Simulation summary

Crystal; Case; Theory; Remark; Equilibrium defect charge at EF − EV = 0, referenced to the 4H-SiC valence band [e]; Stable charge q for a Fermi energy at the 4H-SiC conduction-band edge [e]
V_C-H complex near the interface of SiO2 on polar 4H-SiC faces; depth 3.8 Å in the 4H-SiC, SiO2 on Si-face (0001), interface 1; hybrid DFT (HSE06); "one site in one model; shallow levels aren't counted; the passivant doesn't stay bonded at the defect"; 3; -1